Simulation summary

TiPt8 (I4/mmm), (001) face, 7.9 Å thick layer; DFT-PBE; WF 5.23 eV
RuCuAl4 (I422), (100) surface, 8.9 Å film; r2SCAN+SOC (remark: doubtful: it includes the strain energy of another functional's geometry); surface energy σ 1.77 J/m²
β-Si3N4 (P63/m), (0001) face, 5.8 Å thick layer; PBEsol+D3; CBM depth below vacuum 3.89 eV; vs observed: Si3N4 (amorphous): electron affinity 2.1 eV
TaSi2C3 (P3m1), Ta_{Si}⁰ defect (site 4 of 4), 48-atom cell, chemical potentials of the pure elements; PET-MAD-S 1.6 (machine-learned potential); E_f 0.57 eV